According to r2SCAN, Al6O in R-3m has a heat of formation of -0.5 eV per atom.
At the PBE level, YRe₂SiC in No. 63 (+0.75% uniaxial deformation along [100]) shows a density of electronic states g(E) within roughly 0.2 eV on either side of the Fermi level of 0.423 states/eV per atom.
According to HSE06, digold sulfide (Au₂S) in No. 224 has a theoretical band gap of 2.9 eV.
According to PBEsol, WMo2N3 in P-3m1 (+3% biaxial strain in the (0001) plane) has a perpendicular strain ε⊥ along the (0001) normal of -1.746 %.